Calculated properties

- Ra2GaGeN [P21/m]: r²SCAN+rVV10 ΔE(VB1–VB2) 0.32 eV